Computed values

K2NiF4-type Rb2ZnF4 [I4/mmm] by r²SCAN+rVV10 (remark: without LO-TO splitting) -> highest zone-center phonon frequency 391 cm⁻¹
HfLi2Cs2Te4 [No. 12] by r²SCAN -> volume 33.7 Å³ per atom
Tm2LiPS2 [No. 160], temperature: 300 by r²SCAN -> lattice thermal conductivity in its best direction at 300 K by the Boltzmann equation in r2SCAN 9.35 W/(m K), mean lattice thermal conductivity with one isotope of each element at 300 K by the Boltzmann equation in r2SCAN 7.25 W/(m K), share of the heat-carrying phonons' scattering that is by four-phonon collisions at 300 K by the Boltzmann equation in r2SCAN 9 %, free path beyond which half of the heat is carried at 300 K by the Boltzmann equation in r2SCAN 61.9 nm
spinel Sn3N4 [Fd-3m] by r²SCAN -> density 7.42 g/cm³, energy above competing phases 89 meV/atom, cohesive energy 4.05 eV/atom [measured: density 7.42 g/cm³ (γ, spinel)]
Zr2NaN3 [No. 71] by GGA-PBEsol -> density 5.67 g/cm³
Zr2CaSrO6 [No. 105] by r²SCAN -> computed least direct gap 4.36 eV
CsAu3 [R-3] by r²SCAN -> share of sunlight that a flat surface absorbs 51 %, plasmonic quality −ε1/ε2 at 555 nm 0.27, reflectance at 555 nm 41 %, transmittance of daylight through a film 10 nm thick 58 %, contrast of the reflectance between polarisations at 555 nm 41 points
UBaO2F4 [No. 12] by r²SCAN -> computed band gap 2.76 eV
beta-VO5P, temperature: 300 by GGA-PBEsol -> lattice thermal conductivity along c at 300 K by the Boltzmann equation in PBEsol 1.45 W/(m K)
NaLi2CoF6 [P1] by r²SCAN+U -> volume 10.6 Å³ per atom
Be2PdCo [No. 123] by anisotropic Eliashberg theory in PBEsol -> superconducting temperature by anisotropic Eliashberg theory 0.0 K
GaSiS [P-3m1] by HSE -> net magnetic moment 0.00 μB per atom
NbO4Cl [No. 11] by HSE -> computed band gap 2.45 eV
PbF4 [No. 141] by r²SCAN+rVV10 -> net magnetic moment 0.00 μB per atom
β-PbO [Pbcm] by an optimally tuned hybrid with spin-orbit coupling -> computed band gap 2.96 eV [measured: band gap 2.7 eV (orthorhombic, indirect)]
anti-ReO3 Cu3N by r²SCAN -> electronic permittivity 12.55, lowest optical vibration at Γ 93 cm⁻¹, highest vibration at Γ, with the longitudinal shift 678 cm⁻¹
BaSnP2O8 [No. 12] by r²SCAN+rVV10 -> density 4.44 g/cm³, energy above competing phases -32 meV/atom, cohesive energy 5.61 eV/atom [measured: density 4.369 g/cm³ (single crystal, 298 K, X-ray density, single-crystal X-ray diffraction)]
ZnCdNa2F6 [No. 148] by r²SCAN -> density 4.15 g/cm³, cohesive energy 3.69 eV/atom
ScOCl [No. 129] by HSE -> computed least direct gap 5.86 eV
CsCl-type RhMg by GGA-PBEsol -> logarithmic mean energy of the phonons that couple 13.7 meV, product of λ and the phonons' mean square energy 55 meV², thermodynamic critical field at 0 K 0 mT
Ca2InS2Br3 [C2/m] by r²SCAN -> computed least direct gap 2.44 eV
BiTlCs2Cl6 [No. 148] by r²SCAN+rVV10 -> volume 35.2 Å³ per atom
YLiRb2Cl6 [No. 225] by DFT-LDA -> depth of absorption at 30.4 nm by TDDFT 63.9 nm, depth of absorption at 58.4 nm by TDDFT 9.3 nm, reflectance at 30.4 nm by TDDFT 0.60 %, reflectance at 58.4 nm by TDDFT 10.7 %, depth of absorption at 30.4 nm over that at 58.4 nm 6.8
HgCu4Te4 [No. 71] by r²SCAN+rVV10 -> share of sunlight that a flat surface absorbs 52 %, plasmonic quality −ε1/ε2 at 633 nm 0.00, reflectance at 633 nm 38 %
KTeSe [No. 122], temperature: 200 by r²SCAN+rVV10 -> lattice thermal conductivity in its best direction at 200 K by the Boltzmann equation in r2SCAN 0.48 W/(m K), mean lattice thermal conductivity with one isotope of each element at 200 K by the Boltzmann equation in r2SCAN 0.44 W/(m K), share of the heat-carrying phonons' scattering that is by four-phonon collisions at 200 K by the Boltzmann equation in r2SCAN 12 %, free path beyond which half of the heat is carried at 200 K by the Boltzmann equation in r2SCAN 16.1 nm
SnPbNa2F6 [No. 146] by r²SCAN -> bulk modulus 23 GPa
IrK3Cl6 [No. 148] by r²SCAN -> formation energy -1.63 eV per atom [measured: IrK3Cl6 (phase not stated): formation enthalpy -1.622 eV/atom]
InCuPd2 [No. 139] by phonons alone in PBEsol, at 300 K -> mean free path of electrons at 300 K 33.2 nm
ZnCdBi2O6 [No. 146] by HSE -> computed band gap 1.58 eV
AlReSi [No. 72] by r²SCAN+rVV10 -> net magnetic moment 0.00 μB per atom
KH2SI [No. 51] by r²SCAN+rVV10 -> density-of-states mass of the electrons 0.43 mₑ, electron mass in the lightest direction 0.39 mₑ, electron mass in the heaviest direction 0.52 mₑ, electrons' distance to the next band at their edge 0.92 eV, density-of-states mass of the holes 3.74 mₑ, hole mass in the lightest direction 1.04 mₑ
SnGeO3 [P-31m] by HSE -> computed band gap 4.35 eV